According to PBEsol, a (0001) film of Co (about 10 Å thick, with Fe for the outermost Co) has an average distance from each atom to its closest neighbor of 2.435 Å, a z_max − z_min of the atomic positions of 8.030 Å and a nearest-neighbour distance from a substitution site to the rest of the slab of 2.489 Å.
According to r2SCAN, a (10-10)-oriented surface of Pd-In compound Pd3In in P6_3/mmc, hexagonal (t_film = 9.8 Å) has an average distance from each atom to its closest neighbor of 2.772 Å, a geometric slab thickness excluding atomic radii of 8.034 Å and a closest atom–atom distance of 2.747 Å.
According to r2SCAN, a (10-10)-oriented surface of Au-Pd-In-Sn compound AuPd2InSn2 in P-3m1, trigonal (t_film = 7.9 Å) has an average distance from each atom to its closest neighbor of 2.650 Å, a geometric slab thickness excluding atomic radii of 6.681 Å and a closest atom–atom distance of 2.594 Å.
According to r2SCAN, a (010)-oriented surface of Pd-Cu-Sn compound Pd4CuSn in C2/m, monoclinic (t_film = 8.6 Å) has an average distance from each atom to its closest neighbor of 2.684 Å, a geometric slab thickness excluding atomic radii of 7.074 Å and a closest atom–atom distance of 2.673 Å.
According to HSE06, the (010) surface of Ga2Al3As4Sb in Imm2 (6.1 Å film) has an average distance from each atom to its closest neighbor of 2.473 Å, a geometric slab thickness excluding atomic radii of 4.873 Å and a closest atom–atom distance of 2.438 Å.
According to r2SCAN, the (001) surface of Fe2Pd6Ag in C2/m (7.6 Å film) has an average distance from each atom to its closest neighbor of 2.520 Å, a geometric slab thickness excluding atomic radii of 6.250 Å and a closest atom–atom distance of 2.411 Å.
At the r2SCAN level, a (11-20)-oriented surface of Sc-Au-In compound ScAuIn in P-6m2, hexagonal (t_film = 7.0 Å) shows an average distance from each atom to its closest neighbor of 2.791 Å, a geometric slab thickness excluding atomic radii of 5.401 Å and a closest atom–atom distance of 2.687 Å.
At the PBEsol level, a (001)-oriented film of Na2TiO3 (sodium titanium oxide) (thickness ≈ 8 Å, K substituted for the outermost Na) shows an average distance from each atom to its closest neighbor of 1.977 Å, a z_max − z_min of the atomic positions of 8.167 Å and a nearest-neighbour distance from a substitution site to the rest of the slab of 2.522 Å.
According to r2SCAN, a (010)-oriented surface of Mg-La-Pt compound Mg2LaPt in Cmcm, orthorhombic (t_film = 10.3 Å) has an average distance from each atom to its closest neighbor of 2.816 Å, a geometric slab thickness excluding atomic radii of 9.186 Å and a closest atom–atom distance of 2.761 Å.
According to HSE06, a (111)-oriented surface of UN2 (uranium nitride) in Fm-3m, cubic (t_film = 15.1 Å) has an average distance from each atom to its closest neighbor of 2.254 Å, a geometric slab thickness excluding atomic radii of 13.51 Å and a closest atom–atom distance of 2.250 Å.
At the r2SCAN level, a (10-11)-oriented surface of Rh-Pt-Sn compound RhPt2Sn4 in R-3m, rhombohedral (t_film = 3.6 Å) shows an average distance from each atom to its closest neighbor of 2.629 Å, a geometric slab thickness excluding atomic radii of 1.936 Å and a closest atom–atom distance of 2.615 Å.
According to PBEsol, a (100)-oriented InGaSSe surface in Pmn2_1, orthorhombic (t_film = 5.8 Å) has an average distance from each atom to its closest neighbor of 2.385 Å, a geometric slab thickness excluding atomic radii of 4.474 Å and a closest atom–atom distance of 2.312 Å.
According to r2SCAN, a (11-20)-oriented Cd4SnS4Se surface in R3m, rhombohedral (t_film = 7.8 Å) has an average distance from each atom to its closest neighbor of 2.572 Å, a geometric slab thickness excluding atomic radii of 7.360 Å and a closest atom–atom distance of 2.491 Å.
According to PBEsol, a (100)-oriented CoPS surface in Pca2_1, orthorhombic (t_film = 10.7 Å) has an average distance from each atom to its closest neighbor of 2.157 Å, a geometric slab thickness excluding atomic radii of 9.241 Å and a closest atom–atom distance of 2.109 Å.
At the r2SCAN level, the (11-20) surface of Sr2PdCuAs2 in P-6m2 (8.4 Å film) shows an average distance from each atom to its closest neighbor of 2.614 Å, a geometric slab thickness excluding atomic radii of 6.680 Å and a closest atom–atom distance of 2.325 Å.
According to HSE06, a (100)-oriented surface of CsRbPdS2 (cesium rubidium palladium sulfide) in Imm2, orthorhombic (t_film = 11.0 Å) has an average distance from each atom to its closest neighbor of 2.693 Å, a geometric slab thickness excluding atomic radii of 10.13 Å and a closest atom–atom distance of 2.079 Å.
At the r2SCAN level, the (11-20) surface of In2Al2BAs5 in R3m (6.0 Å film) shows an average distance from each atom to its closest neighbor of 2.358 Å, a geometric slab thickness excluding atomic radii of 4.986 Å and a closest atom–atom distance of 1.733 Å.
At the r2SCAN level, a (110)-oriented surface of Mg-Y compound Mg2Y3 in P4/mmm, tetragonal (t_film = 10.4 Å) shows an average distance from each atom to its closest neighbor of 3.260 Å, a geometric slab thickness excluding atomic radii of 8.171 Å and a closest atom–atom distance of 3.214 Å.
According to HSE06, a (110)-oriented M-YTaO4 surface (t_film = 4.7 Å) has an average distance from each atom to its closest neighbor of 1.928 Å, a geometric slab thickness excluding atomic radii of 4.097 Å and a closest atom–atom distance of 1.821 Å.
At the r2SCAN level, the (010) surface of Sr4Ag in Fdd2 (11.3 Å film) shows an average distance from each atom to its closest neighbor of 3.216 Å, a geometric slab thickness excluding atomic radii of 9.645 Å and a closest atom–atom distance of 3.113 Å.
According to r2SCAN, a (11-20)-oriented surface of Ba-Pt-In compound BaPt2In in P6_3/mmc, hexagonal (t_film = 11.6 Å) has an average distance from each atom to its closest neighbor of 2.816 Å, a geometric slab thickness excluding atomic radii of 10.12 Å and a closest atom–atom distance of 2.688 Å.
At the HSE06 level, the (100) surface of Sr4PbSe5 in I4/m (14.7 Å film) shows an average distance from each atom to its closest neighbor of 3.035 Å, a geometric slab thickness excluding atomic radii of 13.94 Å and a closest atom–atom distance of 2.896 Å.
At the r2SCAN level, a (100)-oriented surface of Mo-Ru-Ni compound MoRu2Ni in Imm2, orthorhombic (t_film = 5.4 Å) shows an average distance from each atom to its closest neighbor of 2.497 Å, a geometric slab thickness excluding atomic radii of 3.822 Å and a closest atom–atom distance of 2.462 Å.
At the r2SCAN level, a (100)-oriented surface of Hf-Zr compound Hf7Zr3 in Immm, orthorhombic (t_film = 9.6 Å) shows an average distance from each atom to its closest neighbor of 2.943 Å, a geometric slab thickness excluding atomic radii of 7.348 Å and a closest atom–atom distance of 2.853 Å.